First-principles data

tetragonal BaPd2Ge2 [I4/mmm, No. 139] | r2SCAN | electronic density of states at the Fermi level N(EF) 0.55 per eV per atom
tetragonal Sr2Au4AlGe3 [P-4m2, No. 115] | r2SCAN | electronic density of states at the Fermi level N(EF) 0.36 per eV per atom
tetragonal Mg3Rh4Al [P4/mmm, No. 123] | r2SCAN | electronic density of states at the Fermi level N(EF) 0.39 per eV per atom
Zr3Pd2Ga4 [C2/m] | r2SCAN | electronic density of states at the Fermi level N(EF) 0.60 per eV per atom
VRh6Ga5 [Cmmm] | r2SCAN | electronic density of states at the Fermi level N(EF) 0.32 per eV per atom
La2Pd6Cu [C2/m] | r2SCAN | electronic density of states at the Fermi level N(EF) 0.28 per eV per atom
hexagonal LaMn2Al9 [P6/mmm, No. 191] | r2SCAN | electronic density of states at the Fermi level N(EF) 0.33 per eV per atom
orthorhombic Sc2Mo3Ge4 [Pnma, No. 62] | r2SCAN | electronic density of states at the Fermi level N(EF) 0.34 per eV per atom